{"compound": "Rh3Ge2", "space_group": "P-3m1", "method": "DFT-HSE06", "remark": "without LO-TO splitting", "highest optical phonon frequency at Γ [cm⁻¹]": 266}